Computed values

Within HSE12s, STe2 [Fmmm] is found to have a calculated band gap E_g of 0.00 eV.